DFT results

When Sc2AlC MAX phase is calculated with DFT-PBEsol, the net magnetic moment is 0.00 μB per atom.
We ran r2SCAN+rVV10 on an Ag interstitial defect in Li8Cd4InSn2SbTe16 in P-4, No. 81 and found that its volume that one added Ag atom takes up is 14.1 Å³ and its change of the cell's net moment with one Ag atom added is 0.94 μB.
When LiRuAlSi in P4mm is calculated with DFT-r2SCAN, the density is 5.25 g/cm³, the cohesive energy is 4.49 eV/atom and the states at Fermi level is 0.178 per eV per atom.
We ran DFT-PBEsol on NaSc6N2 in P-3m1, No. 164 and found that its volume is 18.8 Å³ per atom.
We ran DFT-r2SCAN on ScGa3O6 in Pna21, No. 33 and found that its net magnetic moment is 0.00 μB per atom.
When BaNdAlO4 in P212121, No. 19 is calculated with DFT-r2SCAN, the density is 6.12 g/cm³ and the energy above competing phases is -4 meV/atom.
When a Sb atom occupying a S lattice site in BaSnSeS in P21/c, No. 14 is calculated with r2SCAN+rVV10, against HSE06's band edges, the Sb's acceptor level above the valence-band top is 0.76 eV and the defect's deepest level, from the nearer band edge is 0.76 eV.
We ran DFT-HSE06 on Be4SiN4 in Pnnm, No. 58 and found that its net magnetic moment is 0.00 μB per atom.
When a (2 0 1)-oriented surface of BaHgS2 in Pa-3, No. 205 is calculated with r2SCAN+rVV10, the surface energy is 0.60 J/m².
When ZnSnP2 in Pmc21, No. 26 is calculated with a fit to the RPA's screening (on r2SCAN's bands), the inverse range of the screening is 1.22 Å⁻¹.
When HfSn2O6 in Pbcn, No. 60 is calculated with r2SCAN+rVV10, the volume is 11.9 Å³ per atom.
When Ru4Al2Si in Pnma, No. 62 is calculated with DFT-r2SCAN, the net magnetic moment is 0.00 μB per atom.
We ran DFT-r2SCAN on a (0 1 2)-oriented surface of LaNbO4 in P21/c, No. 14 and found that its ionization potential is 6.78 eV.
We ran HSE06+D3 on InGaAl2Sb4 in I-42m and found that its calculated band gap is 1.33 eV.
When Mg2Cu in Fddd, No. 70 (slab: large) is calculated with DFT-r2SCAN (remark: −1.92 eV and −1.51 eV on other faces), the adsorption energy of OH by r2SCAN is -1.91 eV.
We ran DFT-r2SCAN on a (1 1 0)-oriented surface of ordered In0.75Al0.25As in I-42m, No. 121 and found that its surface energy is 0.64 J/m².
When Co8Pt16BP3 in P4/mmm, No. 123 is calculated with DFT-r2SCAN, the bulk modulus is 225 GPa.
We ran DFT-PBEsol on Pd6SiTe2 in P-62m, No. 189 and found that its volume is 16.7 Å³ per atom.
When Hf3RhB5 in Cmcm is calculated with DFT-r2SCAN, the density is 11.63 g/cm³, the cohesive energy is 7.15 eV/atom and the states at Fermi level is 0.22 per eV per atom.
We ran r2SCAN+rVV10 on CuCdZnTe3 in C2/m, No. 12 and found that its net magnetic moment is 0.00 μB per atom.
We ran DFT-HSE06 on Zr4ON in I41md, No. 109 and found that its calculated band gap is 0.00 eV.
When Ba3H5I in Cmcm, No. 63 is calculated with DFT-r2SCAN, the density is 4.57 g/cm³, the energy above competing phases is 11 meV/atom and the cohesive energy is 3.02 eV/atom.
We ran DFT-r2SCAN on La2CdAs2P2 in P-1, No. 2 and found that its formation energy is -1.04 eV per atom.
We ran DFT-r2SCAN on CsLaNb2O7 in Pmc21, No. 26 and found that its formation energy is -3.11 eV per atom.
We ran the study of a defect (r2SCAN+rVV10, against HSE06's band edges) on a P atom occupying a S lattice site in realgar (As4S4) and found that its defect's formation energy in mid-gap, under the growth that favours it is 1.10 eV.
When a (0001)-oriented surface of MoB6O12 in R-3, No. 148 is calculated with HSE06, as a correction to r2SCAN+rVV10, the ionisation energy by HSE06 is 8.82 eV and the electron affinity by HSE06 at the most stable face is 4.89 eV.
We ran DFT-r2SCAN on CuSbSe in Pmn21, No. 31 and found that its formation energy is -0.11 eV per atom.
We ran DFT-r2SCAN on a (01-18)-oriented surface of CaHf2N2 in R-3m, No. 166 and found that its surface energy is 1.48 J/m².
We ran DFT-r2SCAN on CeZr2C2N in P4/nmm, No. 129 and found that its volume is 14.1 Å³ per atom.
When Cs8Pb7SnO12 in P1, No. 1 is calculated with DFT-HSE06, the net magnetic moment is 0.00 μB per atom.
We ran r2SCAN+rVV10 on ordered Mg0.5Cd0.5SnAs2 in I-4, No. 82 and found that its density is 5.06 g/cm³, its energy above competing phases is 0 meV/atom and its cohesive energy is 3.08 eV/atom.
We ran DFT-PBEsol on K2Pt8Ge in Amm2, No. 38 and found that its formation energy is -0.10 eV per atom.